First-principles data

HfZr2S5Se (P3m1, trigonal) | mBEEF (remark: doubtful: it includes the strain energy of another functional's geometry) | formation energy -1.7 eV per atom